## monoclinic ordered Cs2.5K0.5H2F (#12)
HSE06 results
density ρ: 3.516 g/cc
mean distance to the closest neighbouring atom: 2.963 Å
lattice constant a: 7.577 Å
unit-cell parameter b: 13.09 Å
cell length c: 7.562 Å
conventional unit-cell parameter β: 110.1 degrees

## triclinic Ta4AgAu (#1)
r2SCAN results
density ρ: 15.98 g/cc
mean distance to the closest neighbouring atom: 2.775 Å
mean interatomic distance between gold and its 14 nearest neighbouring atoms: 3.058 Å
mean interatomic distance between silver and its 14 nearest neighbouring atoms: 3.061 Å

## Ba3PbV2O8 (Amm2)
r2SCAN results
density ρ: 6.790 g/cc
mean distance to the closest neighbouring atom: 2.145 Å
lattice constant a: 5.585 Å
unit-cell parameter b: 5.584 Å
cell length c: 13.31 Å
mean interatomic distance between barium and its 9 nearest neighbouring atoms: 2.789 Å

## KZn4Bi3 (R-3m)
r2SCAN results
density ρ: 6.763 g/cc
mean distance to the closest neighbouring atom: 2.849 Å
lattice constant a: 4.560 Å
cell length c: 37.94 Å
mean interatomic distance between zinc and its 4 nearest neighbouring atoms: 2.835 Å

## SrPbCuO2F2 (Cmcm)
r2SCAN results
density ρ: 6.896 g/cc
mean distance to the closest neighbouring atom: 2.265 Å
lattice constant a: 5.618 Å
unit-cell parameter b: 13.10 Å
cell length c: 5.604 Å
mean interatomic distance between strontium and its 8 nearest neighbouring atoms: 2.563 Å

## orthorhombic Ag7PdAl (#44)
r2SCAN results
density ρ: 9.799 g/cc
mean distance to the closest neighbouring atom: 2.756 Å
lattice constant a: 4.152 Å
unit-cell parameter b: 8.561 Å
cell length c: 8.472 Å
mean interatomic distance between palladium and its 12 nearest neighbouring atoms: 2.864 Å

## triclinic FrCs3H4O4 (#1)
HSE06 results
density ρ: 4.827 g/cc
mean distance to the closest neighbouring atom: 1.657 Å
lattice constant a: 6.302 Å
unit-cell parameter b: 6.343 Å
cell length c: 6.345 Å
mean interatomic distance between francium and its 11 nearest neighbouring atoms: 3.242 Å

## orthorhombic TaWMo4RuIr (#25)
r2SCAN results
density ρ: 13.87 g/cc
mean distance to the closest neighbouring atom: 2.559 Å
lattice constant a: 4.974 Å
unit-cell parameter b: 4.977 Å
cell length c: 5.039 Å
mean interatomic distance between tungsten and its 14 nearest neighbouring atoms: 2.899 Å

## monoclinic ordered Cu2ZnSi0.5Ge0.5Se3Te (#6)
r2SCAN results
density ρ: 5.539 g/cc
mean distance to the closest neighbouring atom: 2.404 Å
lattice constant a: 6.923 Å
unit-cell parameter b: 7.980 Å
cell length c: 6.982 Å
conventional unit-cell parameter β: 109.2 degrees

## orthorhombic TaAg5Pt3 (#44)
PBEsol results
density ρ: 14.97 g/cc
mean distance to the closest neighbouring atom: 2.731 Å
lattice constant a: 3.991 Å
unit-cell parameter b: 8.544 Å
cell length c: 8.494 Å
mean interatomic distance between platinum and its 12 nearest neighbouring atoms: 2.837 Å

## orthorhombic IrSn3Pb (#39)
r2SCAN results
density ρ: 10.36 g/cc
mean distance to the closest neighbouring atom: 2.783 Å
lattice constant a: 5.797 Å
unit-cell parameter b: 9.216 Å
cell length c: 9.062 Å
mean interatomic distance between tin and its 2 nearest neighbouring atoms: 2.762 Å

## orthorhombic Zr3Co3ZnHg2 (#38)
PBEsol results
density ρ: 10.44 g/cc
mean distance to the closest neighbouring atom: 2.559 Å
lattice constant a: 3.342 Å
unit-cell parameter b: 12.14 Å
cell length c: 7.189 Å
mean interatomic distance between zinc and its 12 nearest neighbouring atoms: 2.801 Å